DFT (LDA) gives MgHfZrAg(110) (P4mm, tetragonal) (11.1-Å-thick slab) a vacuum work function of 4.00 eV. DFT (PBEsol) gives YScPt (P-62m, hexagonal) a C33 of 139.3 GPa, a C44 of 26.93 GPa, a Poisson's ratio (Voigt–Reuss–Hill average) of 0.377, a polycrystalline longitudinal elastic wave velocity v_l of 3.966 km/s, an aggregate shear-wave velocity V_S of 1.764 km/s and a Debye temperature from elastic constants of 211.8 K. DFT (LDA) gives Rb4AuBr2Cl (P2/m) (remark: doubtful) a CBM effective mass of 0.56 m0. SevenNet-0 (machine-learned potential) predicts that IrRh2Pt(11-20) (R-3m, rhombohedral) (4.1-Å-thick slab) has a surface formation energy of 2.11 J/m2.